| crystal | system | method | remark | result |
|---|---|---|---|---|
| Si0.5Ge0.5(100)-(2×1), with one Cl on each dimer atom | Ga atom (in C4H10Ga; bonded to 2 C, and to 2 Cl of the surface) of reacted GaEt3 (split into C4H10ClGa (with Cl from the slab, on Cl) and C2H5 (on Ge)), coverage 0.82 per nm² | r2SCAN ΔSCF on r2SCAN+rVV10 geometries | not checked against measurements; one random arrangement of the alloy; other products may be lower | core-level Ga 2p3/2 binding-energy shift (relative to Ga bonded to 3 C in gaseous GaEt3) 0.05 eV; initial-state part of the Ga 2p3/2 shift (relative to Ga bonded to 3 C in gaseous GaEt3) 1.50 eV; final-state (screening) part of the Ga 2p3/2 shift (relative to Ga bonded to 3 C in gaseous GaEt3) -1.45 eV |
| β-Si₃N₄(0001) (6.0 OH/nm², 6.0 NH/nm²) | Ga atom (bonded to 3 C, and to O of the surface) of intact adsorbed GaEt3, adsorbed at a surface density of 0.67 × 10¹⁴ per cm² | HSE06 ΔSCF on r2SCAN+rVV10 geometries | not checked against measurements; the surface is metastable, as it has a lower form | core-level Ga 2p3/2 binding-energy shift (relative to Ga bonded to 3 C in gaseous GaEt3) -1.23 eV |
| pristine (010) facet of β-phase Ga₂O₃ | surface Ga atom (bonded to 3 O, and to N of the adsorbate; 0.1 Å above the adsorbate-free surface's top heavy atom) beside reacted SiH(NMe2)3 (split into C4H12N2Si (on Ga and O), H (on Ga) and C2H6N (on Ga)), adsorbed at a surface density of 0.73 × 10¹⁴ per cm² | HSE06 ΔSCF on r2SCAN+rVV10 geometries | its lab check passed, but had no case like this; the surface is metastable, as it has a lower form; other products may be lower | core-level Ga 2p3/2 binding-energy shift (relative to the substrate's own line) -0.43 eV |
| hydroxylated alpha-phase Al₂O₃ (0001) with 15.3 × 10¹⁴ bridging OH groups per cm² | Ga atom (in C2H5Ga; bonded to C, and to 3 O of the surface) of the adsorbed product of the step O-H* + O-GaEt2* → (O)2GaEt* + C2H6 (earlier: GaEt3 binds at O-H and loses Et as C2H6), adsorbed at a surface density of 0.73 × 10¹⁴ per cm² | PBEsol ΔSCF on r2SCAN+rVV10 geometries | not checked against measurements; the product may have lower forms | core-level Ga 2p3/2 binding-energy shift (relative to Ga bonded to 3 C in gaseous GaEt3) -1.80 eV |
| bare GaN (10-10) substrate | surface Ga atom (bonded to 3 N, and to N of the adsorbate; level with the adsorbate-free surface's top heavy atom) beside intact adsorbed SiH3(NiPr2), adsorbed at a surface density of 1.01 × 10¹⁴ per cm² | r2SCAN ΔSCF on r2SCAN+rVV10 geometries | its lab check passed, but had no case like this; at best metastable, as a reacted form is lower | core-level Ga 2p3/2 binding-energy shift (relative to the substrate's own line) 0.41 eV; initial-state part of the Ga 2p3/2 shift (relative to the substrate's own line) 0.39 eV; final-state (screening) part of the Ga 2p3/2 shift (relative to the substrate's own line) 0.02 eV |